Simulation summary

RbKNaTiOF5 in Imm2, orthorhombic
functional: SevenNet-l3i5+D3(BJ) (machine-learned potential)
Hill-averaged shear modulus GH: 24.79 GPa
Hill-averaged Young's modulus: 62.79 GPa
highest Γ-point phonon frequency of the simulation cell: 875.0 1/cm
polycrystalline Poisson's ratio ν (Hill average): 0.266
polycrystalline longitudinal sound velocity: 4.813 km s⁻¹
transverse elastic wave velocity in the polycrystal: 2.716 km s⁻¹

InSeO3F in P21/m, monoclinic
functional: SevenNet-l3i5 (machine-learned potential)
remark: doubtful: the cell is unstable against strain in DFT
Hill-averaged shear modulus GH: 20.32 GPa
Hill-averaged Young's modulus: 55.55 GPa
polycrystalline Poisson's ratio ν (Hill average): 0.367
polycrystalline longitudinal sound velocity: 4.598 km s⁻¹
transverse elastic wave velocity in the polycrystal: 2.107 km s⁻¹
Debye temperature ΘD from the average sound velocity: 281.9 K

W3Ta in Pmm2, orthorhombic
functional: EAM (force field)
Hill-averaged shear modulus GH: 121.5 GPa
Hill-averaged Young's modulus: 315.5 GPa
polycrystalline Poisson's ratio ν (Hill average): 0.298
polycrystalline longitudinal sound velocity: 4.842 km s⁻¹
transverse elastic wave velocity in the polycrystal: 2.596 km s⁻¹
Debye temperature ΘD from the average sound velocity: 336.6 K

Ag2CdSiTe4 in I-42m, tetragonal
functional: MACE-MPA-0 (machine-learned potential)
Hill-averaged shear modulus GH: 12.28 GPa
Hill-averaged Young's modulus: 33.20 GPa
stiffness matrix element C11: 48.77 GPa
stiffness matrix element C12: 32.82 GPa
stiffness matrix element C13: 31.60 GPa
stiffness matrix element C33: 46.18 GPa

Ti6In2O in P4/mmm, tetragonal
functional: MACE-MPA-0 (machine-learned potential)
Hill-averaged shear modulus GH: 51.04 GPa
Hill-averaged Young's modulus: 134.8 GPa
stiffness matrix element C11: 168.7 GPa
stiffness matrix element C12: 102.2 GPa
stiffness matrix element C13: 110.9 GPa
stiffness matrix element C33: 145.7 GPa

BaHfN2 in I-42d, tetragonal
functional: SevenNet-0+D3(BJ) (machine-learned potential)
Hill-averaged shear modulus GH: 22.45 GPa
Hill-averaged Young's modulus: 61.33 GPa
stiffness matrix element C11: 156.6 GPa
stiffness matrix element C12: 72.21 GPa
stiffness matrix element C13: 76.69 GPa
stiffness matrix element C33: 65.34 GPa

Pd5Cd in Cmmm, orthorhombic
functional: PET-OMat-S (machine-learned potential)
Hill-averaged shear modulus GH: 38.06 GPa
Hill-averaged Young's modulus: 104.8 GPa
polycrystalline Poisson's ratio ν (Hill average): 0.377
polycrystalline longitudinal sound velocity: 4.163 km s⁻¹
transverse elastic wave velocity in the polycrystal: 1.848 km s⁻¹
Debye temperature ΘD from the average sound velocity: 246.4 K

Cs2ZnCl4F in P4/mmm, tetragonal
functional: SevenNet-l3i5 (machine-learned potential)
Hill-averaged shear modulus GH: 7.41 GPa
Hill-averaged Young's modulus: 18.99 GPa
stiffness matrix element C11: 19.30 GPa
stiffness matrix element C12: 8.03 GPa
stiffness matrix element C13: 12.88 GPa
stiffness matrix element C33: 30.67 GPa